Calculated properties

underdense amorphous InGaZnO₄ of density 4.75 g/cm³, O atom (bonded to 2 In and 1 Ga; 2.92 Å from the defect) at an O vacancy holding one H (charge -1; as H on metal; the missing O was bonded to 2 In and 1 Ga; nearest metals Ga at 1.9 Å, In at 2.0 Å, In at 2.2 Å, Zn at 3.3 Å and Zn at 3.4 Å) by r²SCAN (remark: not checked against measurements; a learned potential made the glass; the structure isn't a minimum in HSE06; metals trap two of the electrons, and in HSE06 such forms are almost never as stable as charge +1; without the cell's charged background, about 0.2 eV higher per unit of positive charge; with the core hole its sign may differ) => initial-state O 1s core-level shift (CLS) from the mean O binding energy in the defect-free film -0.23 eV, ΔEB(O 1s, initial state) with respect to the same site in the defect-free cell -0.10 eV
amorphous SiO₂ surface with an OH density of 4.1 nm⁻², reaction O-[C5H15N2Si]* + Ru(EtCp)2 → O-Ru(EtCp)* + [C5H15N2Si]EtCp (Ru(EtCp)2 = bis(ethylcyclopentadienyl)ruthenium) at a full inhibitor layer of tris(dimethylamino)(methyl)silane (bound by SiMe(NMe2)3 + H* → SiC5H15N2* + C2H7N; 1.4 per nm²), less one molecule per cell,, 1.45 nm² cell, gas at 10 Pa by transition-state theory on HSE06-D3(BJ)//r²SCAN+rVV10 (remark: not checked against measurements; from a constrained structure, not a true saddle; one patch of a glass that a learned potential made; the final products' energy is unknown; the slab has a lower form; with estimated vibrations) => lg(r_net / s⁻¹) per site, competing pathways excluded, T = 150 °C -52.9, lg(r_net / s⁻¹) per site, competing pathways excluded, T = 250 °C -43.0, lg(r_net / s⁻¹) per site, competing pathways excluded, T = 350 °C -36.4